Task: estimate the r²SCAN result for In₃PS₃ in Pmn2₁.
Answer: refractive indices for light polarised (along a) 2.535, refractive indices for light polarised (along b) 2.509 and refractive indices for light polarised (along c) 2.494

Task: estimate the r²SCAN result for AgCuIn2Sn2S8 in Imm2.
Answer: refractive indices for light polarised (along a) 2.853, refractive indices for light polarised (along b) 2.870 and refractive indices for light polarised (along c) 2.881

Q: What does r²SCAN give for Na₂PdS₂ in Cmc2₁?
A: The refractive indices for light polarised (along a) is 2.980, the refractive indices for light polarised (along b) is 2.070 and the refractive indices for light polarised (along c) is 2.251.

Task: estimate the r²SCAN result for Cu(C₄H₄N₂)(SCN) in P2₁.
Answer: refractive indices for light polarised (at θ = 73° from z and φ = 0° from x) 1.712, refractive indices for light polarised (at θ = 17° from z and φ = 180° from x) 1.924 and refractive indices for light polarised (along b) 2.182

Task: estimate the r²SCAN result for beta-HgB₄O₇.
Answer: refractive indices for light polarised (along a) 1.982, refractive indices for light polarised (along b) 2.005 and refractive indices for light polarised (along c) 1.996

Q: What does r²SCAN give for Sr₂ZnAsP in Cmc2₁?
A: The refractive indices for light polarised (along a) is 2.963, the refractive indices for light polarised (along b) is 2.897 and the refractive indices for light polarised (along c) is 2.985.

Q: What does r²SCAN give for CdBeSe₂ in Pna2₁?
A: The refractive indices for light polarised (along a) is 2.423, the refractive indices for light polarised (along b) is 2.490 and the refractive indices for light polarised (along c) is 2.483.

Q: What does r²SCAN give for HgGeS in P3m1?
A: The refractive indices for light polarised (across c) is 3.487 and the refractive indices for light polarised (along c) is 2.989.

Q: What does r²SCAN give for SiTe in Cmc2₁?
A: The refractive indices for light polarised (along a) is 3.457, the refractive indices for light polarised (along b) is 2.993 and the refractive indices for light polarised (along c) is 3.332.

Task: estimate the r²SCAN result for C2H3InO5 in I-42d.
Answer: refractive indices for light polarised (across c) 1.613 and refractive indices for light polarised (along c) 1.651

Q: What does r²SCAN give for ordered W₀.₅Mo₀.₅S₂ in Cmm2?
A: The refractive indices for light polarised (along a) is 3.725, the refractive indices for light polarised (along b) is 2.305 and the refractive indices for light polarised (along c) is 3.696.

Q: What does r²SCAN give for Bi₇O₅F₁₁ in C2?
A: The refractive indices for light polarised (along b) is 1.916, the refractive indices for light polarised (at θ = 84° from z and φ = 180° from x) is 1.982 and the refractive indices for light polarised (at θ = 6° from z and φ = 0° from x) is 2.059.